Computed values

[DFT (LDA)] CuAu-ordered In₀.₅Ga₀.₅Sb: volume = 31 Å³/atom
[PBE+D3(BJ)] TiAsCl in P3m1, +0.5% biaxial strain in the (0001) plane: volume = 21 Å³/atom